Calculated properties

[DFT-HSE06] Bi2S3, point defect P_S (3-fold site) in a sheet, 8.33% P: theoretical widest gap near the Fermi level = 1.062 eV, theoretical gap between filled and empty levels = 0.267 eV, net spin moment of the cell = 1 μB, largest spin moment on one atom = 0.198 μB
[DFT-PBEsol] orthorhombic NaO4Cl in Cmcm, point defect V_O⁰ (site 2 of 2), 36-atom cell: mean outward shift of the defect site's first shell of neighbours = -0.202 Å, largest shift of a host atom = 0.416 Å
[PET-OMAD-S (machine-learned potential)] ordered PtSi0.5Ge0.5 (010) surface in Pmc2_1, 6.1 Å film: surface energy = 1.84 J/m2
[DFT-PBEsol] MoRh in P-6m2: density of states within about 0.2 eV of the Fermi level = 0.929 states/eV per atom, mean Fermi velocity = 4.926 10⁵ m/s
[DFT-PBE] CoSi2, (111) surface slab, about 9 Å thick, with Cu for the outermost Si: work function = 4.25 eV
[DFT-HSE06] GeSSe, two-dimensional (2D) nanosheet (remark: doubtful): ionization energy = 5.90 eV
[DFT-r2SCAN] NiPd2Co (110) surface in Pmm2, 6.4 Å film (remark: doubtful: it includes the strain energy of another functional's geometry): surface energy = 1.62 J/m2
[GFN1-xTB (tight binding)] TiO2(B) in C2/m, neutral O vacancy (site 2 of 4), 36-atom cell: theoretical widest gap near the Fermi level = 1.577 eV, theoretical gap between filled and empty levels = 0.477 eV; vs observed: TiO2 (TiO2 (B), C2/m): band gap 3.0 eV (n-type)
[PBE+D3(BJ)] HfZrSe6 in Pm: theoretical band gap = 0.00 eV
[DFT-r2SCAN] Ge9Sn2Si in Cm: density = 5.209 g/cm³, mean distance to the nearest neighbour = 2.469 Å, lattice constant a = 15.27 Å, lattice constant b = 4.084 Å, lattice constant c = 9.773 Å, β of the conventional cell = 105.9 °
[DFT-r2SCAN] Ni3Sn2Sb2 in C2/m, (001) surface, 10.2 Å film (remark: doubtful: it includes the strain energy of another functional's geometry): surface energy = 0.71 J/m2
[DFT-r2SCAN] Al6Co, (001) surface slab, about 13 Å thick: work function = 4.07 eV